formula	space group	system	functional	remark	result
Ni	Fm-3m	(111) surface, 9.9 Å film	LDA	-	DOS within ~0.2 eV of EF 1.757 states/eV per atom; spin polarization near the Fermi level -78.96 %; maximum spin magnetic moment on a single atom 0.601 μ_B
LiZn3	P63/mmc	-	LDA	-	DOS within ~0.2 eV of EF 0.267 states/eV per atom
CsCl-type LaHg	Pm-3m	(110) surface plane, 13.8 Å thick layer	PBEsol	-	DOS within ~0.2 eV of EF 1.340 states/eV per atom
orthorhombic Co-Pt-Au-Cu compound CoPtAuCu	Pmm2	(110) surface plane, 4.4 Å thick layer	PBEsol	-	DOS within ~0.2 eV of EF 1.080 states/eV per atom; spin polarization near the Fermi level -71.19 %; maximum spin magnetic moment on a single atom 2.041 μ_B
tetragonal HfTiN2 (hafnium titanium nitride)	P4/mmm	(110) surface plane, 4.3 Å thick layer	r2SCAN	-	DOS within ~0.2 eV of EF 0.494 states/eV per atom
AgCuSn	I4/mmm	(001) surface, 6.6 Å film	PBEsol	doubtful	DOS within ~0.2 eV of EF 0.419 states/eV per atom
D019 MgCd3	-	(0001) surface plane, 7.6 Å thick layer	r2SCAN	doubtful	DOS within ~0.2 eV of EF 0.358 states/eV per atom
FeB-type YNi	-	(001) surface plane, 8.1 Å thick layer	PBEsol	doubtful: the k-mesh, or the interpolation on it, may be too coarse	DOS within ~0.2 eV of EF 0.725 states/eV per atom